First-principles data

With TPSS, we obtain for the lithium ruthenium nitride LiRuN (P63mc, no. 186) (remark: doubtful) a min. optical phonon freq. at Γ (imag. as negative) of 50.32 cm⁻¹.
Calculations on the zirconium telluride ZrTe2 (P-3m1, no. 164) ((0001) plane strained biaxially by -1%) with DFT-LDA yield a min. optical phonon freq. at Γ (imag. as negative) of 103.8 cm⁻¹.
Calculations on the scandium indium aluminum oxide ScIn2AlO6 (R3, no. 146) with MACE-MPA-0 (machine-learned potential) yield a min. optical phonon freq. at Γ (imag. as negative) of 134.8 cm⁻¹.
With PET-OMat-S (machine-learned potential), we obtain for SnSi4Ge5 (I-4m2, no. 119) (-3.6% biaxial strain parallel to (001), zero out-of-plane strain) a min. optical phonon freq. at Γ (imag. as negative) of 46.18 cm⁻¹.
Calculations on Sc2CuGeN4 (P-6m2, no. 187) with PET-OMAD-S (machine-learned potential) yield a min. optical phonon freq. at Γ (imag. as negative) of 60.37 cm⁻¹.
With DFT (PBEsol), we obtain for Ta2MoZn (Fm-3m) a min. optical phonon freq. at Γ (imag. as negative) of 118.5 cm⁻¹.
With PET-OMat-S (machine-learned potential), we obtain for W3Mo5N8 (P3m1) a min. optical phonon freq. at Γ (imag. as negative) of -49.42 cm⁻¹.
With PET-OMAD-S (machine-learned potential), we obtain for Ge5SeTe4 (R3m) a min. optical phonon freq. at Γ (imag. as negative) of 35.99 cm⁻¹.